## hexagonal FeGe in P6/mmm, gap: HSE06
r2SCAN, with independent particles results
thickness for OD 3 at 193 nm: 43 nm
refractive index n of the film at 193 nm: 1.63
optical constant k of the film at 193 nm: 2.49

## Sc$_3$Co$_4$P$_4$ in Immm, gap: HSE06
r2SCAN, with independent particles results
thickness for OD 3 at 193 nm: 53 nm
refractive index n of the film at 193 nm: 2.01
optical constant k of the film at 193 nm: 1.99

## Ba$_{11}$Cd$_8$Bi$_{14}$ in C2/m, gap: HSE06
r2SCAN, with independent particles results
thickness for OD 3 at 193 nm: 64 nm
refractive index n of the film at 193 nm: 0.89
optical constant k of the film at 193 nm: 1.77

## Mo$_3$Si$_4$ in I4/mmm, gap: HSE06
r2SCAN, with independent particles results
thickness for OD 3 at 193 nm: 32 nm
refractive index n of the film at 193 nm: 2.71
optical constant k of the film at 193 nm: 3.17

## InS in P6$_3$/mmc, gap: HSE06
r2SCAN+rVV10 with the gap of HSE06, with independent particles results
thickness for OD 3 at 193 nm: 55 nm
refractive index n of the film at 193 nm: 1.68
optical constant k of the film at 193 nm: 1.95

## LuHgIn in P6$_3$mc, gap: HSE06
r2SCAN, with independent particles results
thickness for OD 3 at 193 nm: 55 nm
refractive index n of the film at 193 nm: 0.79
optical constant k of the film at 193 nm: 2.10

## LaRhGa2 in Cmmm, gap: HSE06
PBEsol, with independent particles results
thickness for OD 3 at 193 nm: 52 nm
refractive index n of the film at 193 nm: 1.49
optical constant k of the film at 193 nm: 2.08

## Sc$_6$As$_5$Te in C2/m, gap: HSE06
r2SCAN, with independent particles results
thickness for OD 3 at 193 nm: 58 nm
refractive index n of the film at 193 nm: 1.84
optical constant k of the film at 193 nm: 1.83

## Sc$_2$CuSi$_3$ in Fmmm, gap: HSE06
r2SCAN, with independent particles results
thickness for OD 3 at 193 nm: 41 nm
refractive index n of the film at 193 nm: 1.57
optical constant k of the film at 193 nm: 2.60

## SrZn$_2$Sb$_2$ in P$\bar{3}$m1, gap: HSE06
r2SCAN, with independent particles results
thickness for OD 3 at 193 nm: 54 nm
refractive index n of the film at 193 nm: 0.79
optical constant k of the film at 193 nm: 2.12

## ZrCu$_4$Ag in F$\bar{4}$3m, gap: HSE06
r2SCAN, with independent particles results
thickness for OD 3 at 193 nm: 57 nm
refractive index n of the film at 193 nm: 1.09
optical constant k of the film at 193 nm: 1.96

## Re$_7$B$_3$ in P6$_3$mc, gap: HSE06
r2SCAN, with independent particles results
thickness for OD 3 at 193 nm: 40 nm
refractive index n of the film at 193 nm: 2.13
optical constant k of the film at 193 nm: 2.59

## Li$_4$Ba$_3$Bi$_4$ in Immm, gap: HSE06
r2SCAN, with independent particles results
thickness for OD 3 at 193 nm: 68 nm
refractive index n of the film at 193 nm: 1.05
optical constant k of the film at 193 nm: 1.66

## γ-Nb$_4$N$_3$ in I4/mmm, gap: HSE06
r2SCAN, with independent particles results
thickness for OD 3 at 193 nm: 57 nm
refractive index n of the film at 193 nm: 1.93
optical constant k of the film at 193 nm: 1.87

## Nd$_5$Co$_2$O$_{12}$ in C2/m, gap: HSE06
r2SCAN, with independent particles results
thickness for OD 3 at 193 nm: 132 nm
refractive index n of the film at 193 nm: 2.21
optical constant k of the film at 193 nm: 0.79

## Gd2Ti2O7 in Fd-3m, gap: HSE06
r2SCAN with the gap of HSE06, with independent particles results
thickness for OD 3 at 193 nm: 123 nm
refractive index n of the film at 193 nm: 2.05
optical constant k of the film at 193 nm: 0.85

## NbPt$_2$ in Immm, gap: HSE06
r2SCAN, with independent particles results
thickness for OD 3 at 193 nm: 48 nm
refractive index n of the film at 193 nm: 1.46
optical constant k of the film at 193 nm: 2.28

## Mg$_2$B in P$\bar{3}$m1, gap: HSE06
PBEsol, with independent particles results
thickness for OD 3 at 193 nm: 64 nm
refractive index n of the film at 193 nm: 1.51
optical constant k of the film at 193 nm: 1.70

## Ca$_2$InGe$_2$ in P4/mbm, gap: HSE06
r2SCAN, with independent particles results
thickness for OD 3 at 193 nm: 59 nm
refractive index n of the film at 193 nm: 1.10
optical constant k of the film at 193 nm: 1.89

## SnIrTe in P2$_1$/c, gap: HSE06
r2SCAN+rVV10 with the gap of HSE06, with independent particles results
thickness for OD 3 at 193 nm: 41 nm
refractive index n of the film at 193 nm: 1.61
optical constant k of the film at 193 nm: 2.61

## chalcopyrite-type ZnGeP$_2$, gap: HSE06
r2SCAN+rVV10 with the gap of HSE06, with independent particles results
thickness for OD 3 at 193 nm: 36 nm
refractive index n of the film at 193 nm: 2.03
optical constant k of the film at 193 nm: 2.92

## Th$_4$ZnGa$_3$ in Amm2, gap: HSE06
r2SCAN, with independent particles results
thickness for OD 3 at 193 nm: 45 nm
refractive index n of the film at 193 nm: 1.59
optical constant k of the film at 193 nm: 2.38

## YRu3B2 in P6/mmm, gap: HSE06
r2SCAN, with independent particles results
thickness for OD 3 at 193 nm: 59 nm
refractive index n of the film at 193 nm: 1.99
optical constant k of the film at 193 nm: 1.79

## Ca$_3$Be$_2$Ge$_4$ in C2/m, gap: HSE06
r2SCAN, with independent particles results
thickness for OD 3 at 193 nm: 55 nm
refractive index n of the film at 193 nm: 1.38
optical constant k of the film at 193 nm: 2.00

## MnCo$_5$Al$_4$ in P4/mmm, gap: HSE06
r2SCAN, with independent particles results
thickness for OD 3 at 193 nm: 54 nm
refractive index n of the film at 193 nm: 2.09
optical constant k of the film at 193 nm: 1.96

## Ca2Bi in I4/mmm, gap: own
r2SCAN with the gap of VASP's r2SCAN+rVV10, with independent particles results
thickness for OD 3 at 193 nm: 62 nm
refractive index n of the film at 193 nm: 1.03
optical constant k of the film at 193 nm: 1.82

## SrZn$_4$Ge$_2$ in Cmmm, gap: HSE06
r2SCAN, with independent particles results
thickness for OD 3 at 193 nm: 57 nm
refractive index n of the film at 193 nm: 0.50
optical constant k of the film at 193 nm: 2.06

## Ti3GeN in Cmcm, gap: HSE06
r2SCAN, with independent particles results
thickness for OD 3 at 193 nm: 50 nm
refractive index n of the film at 193 nm: 2.03
optical constant k of the film at 193 nm: 2.09

## BaHgSn in P6$_3$/mmc, gap: HSE06
r2SCAN+rVV10, with independent particles results
thickness for OD 3 at 193 nm: 66 nm
refractive index n of the film at 193 nm: 0.90
optical constant k of the film at 193 nm: 1.73

## Pd$_5$GaP in P4/mmm, gap: HSE06
r2SCAN, with independent particles results
thickness for OD 3 at 193 nm: 72 nm
refractive index n of the film at 193 nm: 1.72
optical constant k of the film at 193 nm: 1.48

## Au$_2$ZrAl in Fm$\bar{3}$m, gap: HSE06
r2SCAN, with independent particles results
thickness for OD 3 at 193 nm: 48 nm
refractive index n of the film at 193 nm: 1.90
optical constant k of the film at 193 nm: 2.23

## NiGa$_2$Se$_4$ in P$\bar{3}$m1, gap: own
r2SCAN, with independent particles results
thickness for OD 3 at 193 nm: 55 nm
refractive index n of the film at 193 nm: 2.07
optical constant k of the film at 193 nm: 1.90